Computed values

| Formula | Space group | Theory | E_form [eV/atom] |
|---|---|---|---|
| Ti3AsTe3 | P6_3/m | r²SCAN+rVV10 | -0.93 |
| In3Se2S2 | C2/m | r2SCAN meta-GGA | -0.67 |
| Hf3Nb2In3 | Immm | r2SCAN meta-GGA | -0.15 |
| SrAu4 | I4/mmm | r2SCAN meta-GGA | -0.48 |
| La5Ge3P | P6_3/mcm | r2SCAN meta-GGA | -1.07 |
| PaNiBN | P4/nmm | r2SCAN meta-GGA | -1.12 |
| Cs2SnAs2Se9 | P21 | r²SCAN+rVV10 | -0.54 |
| Ag3GaAl2 | P2_1/m | r2SCAN meta-GGA | 0.02 |
| Sc2IrCu | P4/mmm | r2SCAN meta-GGA | -0.72 |
| ErRu2P2 | I4/mmm | r2SCAN meta-GGA | -1.14 |
| ZnAuF6 | P2_1/c | r2SCAN meta-GGA | -1.60 |
| CsAu3Ga2 | Pnma | r2SCAN meta-GGA | -0.35 |
| HfSb2 | Pnnm | r2SCAN meta-GGA | -0.47 |
| KCuPu2S4 | Cmcm | r2SCAN meta-GGA | -1.76 |
| Ca6MgIn5 | Cmmm | r2SCAN meta-GGA | -0.51 |
| Ta6Cu8Be15 | Fm-3m | r2SCAN meta-GGA | -0.23 |